First-principles data

cesium cadmium chloride Cs3Cd2Cl7 [#139]
functional: r2SCAN+rVV10
5p-projected electron count per Cs site in the occupied bands: 6.0
occupied Cs 5p band centre relative to the VBM: -5.97 eV
4d-projected electron count per Cd site in the occupied bands: 10
occupied Cd 4d band centre relative to the VBM: -6.60 eV
3p-projected electron count per Cl site in the occupied bands: 5.7
occupied Cl 3p band centre relative to the VBM: -1.11 eV